DFT results

PBEsol+D3 predicts that monoclinic Au2SnBi2 (P21/m, no. 11) has a density of states within about 0.4 eV of the Fermi level of 0.418 states/eV per atom.
PBEsol gives orthorhombic Hf3InN (Cmcm, no. 63) a density of states within about 0.4 eV of the Fermi level of 0.500 states/eV per atom.
AM05 predicts that Ta8AlGaGe2 (P422) has a density of states within about 0.4 eV of the Fermi level of 0.593 states/eV per atom.
PBEsol predicts that La2Au2Zn4InGa (C222) has a density of states within about 0.4 eV of the Fermi level of 0.625 states/eV per atom and a highest zone-centre vibration of the computed cell of 230.3 cm⁻¹.